Within PET-OMAD-S (machine-learned potential), GaPt2Zr2Sb [I-42d, no. 122] is found to have a volume per atom of 20 A^3/atom.
HgIn2Te2 [P-1, no. 2] was studied in DFT-PBEsol, where its DOS near E_F (about ±0.4 eV) equals 0.358 states/eV per atom.
RbO2F2 [C2/m] was studied in OFR2 (remark: doubtful: it includes the strain energy of another functional's geometry), where its formation enthalpy equals -1.0 eV per atom.
Within DFT (r2SCAN), the (100) surface of Mn2Ga3 [P4/m] (9.0 Å film) is found to have a magnetic moment of 1.4 μ_B/atom.
Within hybrid DFT (HSE06), a (110) thin film of Au2ScMg (~9 Å thick, outermost Au replaced by Ag) is found to have a DOS near E_F (about ±0.2 eV) of 0.428 states/eV per atom.
HgCsBrI2 [P21/m, no. 11] was studied in DFT-PBEsol, where its formation enthalpy equals -1.1 eV per atom.
Zr-site Sc (Sc_Zr) (site 2 of 2) in Zr3Sr2O8 [C2/m, no. 12] (1 out of 6) was studied in DFT (LDA), where its total spin moment m_s of the cell equals 0.923 Bohr magnetons and its maximum local spin moment equals 0.155 Bohr magnetons.
Within HISS, Mg-site Ni (Ni_Mg) in VMgO3 [Cmcm, no. 63] (1 out of 6) is found to have a theoretical largest eigenvalue gap in the neighborhood of the Fermi level of 5.077 eV, a theoretical E_LUMO − E_HOMO of 5.077 eV, a total spin moment m_s of the cell of 8 Bohr magnetons and a maximum local spin moment of 1.751 Bohr magnetons.
Co-site Ir (Ir_Co) in CoHf2Ge2 [Cmmm, no. 65] (1 out of 6) was studied in DFT (r2SCAN), where its DOS near E_F (about ±0.4 eV) equals 0.419 states/eV per atom.
Within DFT (LDA), Ru6Mn3Cr2Nb [C2/m, no. 12] is found to have a DOS near E_F (about ±0.4 eV) of 1.115 states/eV per atom, a spin polarisation near the Fermi level of 38.45 % and a maximum local spin moment of 2.911 Bohr magnetons.
Within DFT (r2SCAN), Ga3Al3NP3As2 [Pm, no. 6] is found to have a m_h* (harmonic average over directions) of 0.244 m_0 and a mixing enthalpy with respect to Pm Ga6NP3As2 and Pm Al6NP3As2 of 13.29 meV per atom.
Within DFT (r2SCAN), In substituting for Sn (9-fold site) in Sr3Ga2Sn3 [P21/m] (1 in 12) is found to have a substitution energy of 0.3 eV.
Within DFT (r2SCAN), Sc4Y2AsS5 [P1, no. 1] is found to have a bulk modulus K of 98 GPa.
In-site Ga (Ga_In) (site 1 of 3) in In3ScS6 [R3, no. 146] (1 out of 12) was studied in mBJ, where its theoretical largest eigenvalue gap in the neighborhood of the Fermi level equals 2.398 eV and its theoretical E_LUMO − E_HOMO equals 2.398 eV.
The (010) surface plane of InCu3Ag2 [Cm, no. 8] (9.1 Å thick layer) was studied in optB88-vdW, where its theoretical E_gap equals 0.0 eV.
A (110) film of MgAgBi (about 12 Å thick, with Cu for the outermost Ag) was studied in hybrid DFT (HSE06), where its electron work function equals 4.2 eV.